First-principles data

crystal & case & theory & remark & result \\
\hline
the reaction SiH3N(CH3)2* → SiH2N(CH3)2* + H* on Si-terminated tetragonal WSi2(112) precovered with 18.5 W per nm² & 1.24 nm² cell & harmonic transition-state theory on optB88-vdW//rev-vdW-DF2 & the same calculation in rev-vdW-DF2 missed its lab check on clean surfaces' barriers; the saddle has no imaginary mode on a rigid slab; the layer is metastable; may be too fast, as any rise to the separated fragments isn't counted & log10 of the reaction probability per gas-surface collision at 300 °C 0.0 \\
polar orthorhombic (Pca21) Hf0.5Zr0.5O2 with Y on 12.5% of the cation sites and compensating vacancies on 3.12% of the O sites & (111) film at 0% biaxial strain, one quasi-random Hf14Zr14Y4O62 cell, uniform polarization reversal with oxygen crossing the cation planes, through Pbcm & r²SCAN+rVV10 & - & volume per cation site (TS) 33.85 Å³; computed band-gap energy (at the transition state) 3.78 eV \\